DFT results

PBEsol predicts that Ta6WSi [Pm-3] has an energy of formation of -0.16 eV per atom.

PBEsol predicts that Ge2Sn2STe3 [P4mm] has an energy of formation of -0.19 eV per atom.

PET-MAD-S 1.6 (machine-learned potential) gives GaY3Se2 [Immm] a volume of 25.0 Å³ per atom.

LDA gives AuTlSe [P4/nmm] an energy of formation of -0.05 eV per atom.

PBEsol gives 1:2 ordered perovskite barium nickel niobate (uniaxial strain ∥ [11-20]: -2.25%) (remark: doubtful: two programs disagree under PBEsol) a calculated band gap of 1.28 eV.

r²SCAN gives Co2W4Nb5Ta [I4mm] (at the lattice parameters of TaNb5W4Mo2) a net moment of 0.26 μB per atom.

r²SCAN predicts that Nb3B2 [P4/mbm] (+2.4% (001) biaxial strain) has a volume of 13.1 Å³ per atom.

rev-vdW-DF2 predicts that Re2V2Se5Te3 [P3m1] has a volume of 21.8 Å³ per atom.

SCAN+rVV10 predicts that Ag4CaBa3Se2Te2F4 [I4mm] (biaxially strained by +2.4% in the (001) plane, cell otherwise fixed) has a calculated band gap of 1.35 eV.

rev-vdW-DF2 predicts that PdN2F14 [I4/m] (+3% biaxial strain in the (001) plane) has a calculated smallest direct gap of 1.877 eV.

SevenNet-l3i5 (machine-learned potential) predicts that TiB3 [R-3m] has an energy of formation of -0.65 eV per atom.

HSE06 gives ZnPd2Ca2 [Immm] (remark: without LO-TO splitting) a top optical phonon of 202 cm⁻¹.

vdW-DF-cx gives Pt8Rh [I4/mmm] (uniaxial strain ∥ [001]: -0.75%) a density of states within about 0.2 eV of the Fermi level of 1.898 states/eV per atom.

rev-vdW-DF2 gives copper dioxide [Cmcm] a density of states within about 0.2 eV of the Fermi level of 1.002 states/eV per atom.

HSE06 predicts that zinc-blende SiGe [F-43m] (+1% uniaxial strain along [001]) has a calculated band gap of 1.06 eV. When Si0.5Ge0.5 (alloy, amorphous) is measured, the optical gap is 1.45 eV (film, hydrogenated a-Si,Ge:H, about 50 at.% Ge, glow discharge, Tauc plot).

SevenNet-l3i5 (machine-learned potential) gives PdV2Se6 [C2/m] (remark: doubtful: it includes the strain energy of another functional's geometry) an energy of formation of -0.49 eV per atom.

HSE06 predicts that Cu6AlGe [P4/mmm] has a calculated band gap of 0.00 eV.

r²SCAN gives CuCo3Se4S4 [C2/m] a density of states within about 0.4 eV of the Fermi level of 0.479 states/eV per atom.

HSE06+D3(BJ) predicts that cinnabar-type mercury(II) selenide (+3.6% [11-20]/[1-100] shear strain) has an onset of strong absorption (10 per μm) of 2.652 eV, a reflectance at 589 nm of 31.49 %, a refractive index at 589 nm of 3.552, an extinction coefficient at 589 nm of 0.132, a refractive index at 193 nm of 1.221 and an extinction coefficient at 193 nm of 2.036. As measured, unstrained HgSe (F-43m) has a refractive index of 3.46 (at 589 nm).

AM05 predicts that L21 AlCu2Ti has a bulk modulus of 147 GPa.

MS-B86bl predicts that NdIrAs [I41md] has a density of states within about 0.2 eV of the Fermi level of 1.924 states/eV per atom, a spin polarisation near the Fermi level of 73.23 % and a largest spin moment on one atom of 2.947 μB.

SevenNet-0 (machine-learned potential) predicts that InLuSe2 [R-3m] has an elastic constant C44 of 19.60 GPa, a Poisson's ratio (Hill average) of 0.280, a longitudinal speed of sound in a polycrystal of 3.303 km/s, a transverse speed of sound in a polycrystal of 1.826 km/s and an elastic Debye temperature of 199.4 K.

HSE06 gives Zn6S5Se [P31m] a calculated band gap of 3.25 eV.

r²SCAN gives NiCoGe2 [P21/m] a density of 8.590 g/cm³, a mean distance to the nearest neighbour of 2.364 Å, a lattice constant a of 4.793 Å, a lattice constant b of 3.221 Å, a lattice constant c of 6.584 Å and a β of the conventional cell of 90.34 °.